Calculations on LiSi3N4 (Cmc2_1) with r²SCAN yield an atomic volume of 10.5 Å3/atom.
With r²SCAN, we obtain for FeNi3 (10-10) (P6_3/mmc) a specific surface energy of 2.40 J m-2.